Computed values

At the HSE06 level, substitutional C on an O site near the amorphous SiO2/amorphous InGaZnO4 interface (depth in a-InGaZnO4 = 2.5 Å, relative to interface 2) (remark: one site in one model; a metastable level; the glass itself may hold the carrier; includes a wider rearrangement of the stack; an unsure charge correction; its depth differs with its charge; this method missed its lab check) shows a (+3/+2) charge transition level above the VBM of amorphous InGaZnO4 of 1.78 eV.
At the HISS level, substitutional C on an O site near the amorphous HfO2/amorphous InGaZnO4 interface (depth in a-InGaZnO4 = 3.7 Å, relative to interface 2) (remark: one site in one model; a metastable level in HSE06; includes a wider rearrangement of the stack; an unsure charge correction; the same calculation in HSE06 missed its lab check) shows a (+5/+4) charge transition level above the VBM of amorphous InGaZnO4 of 1.44 eV.
According to TASK, an O vacancy with added N near the interface of amorphous Al2O3 on amorphous InGaZnO4 (2.0 Å into the amorphous Al2O3 from interface 2) (remark: one site in one model; the glass itself may hold the carrier; the same calculation in HSE06 missed its lab check) has a (+1/0) charge transition level above the VBM of amorphous InGaZnO4 of 0.92 eV.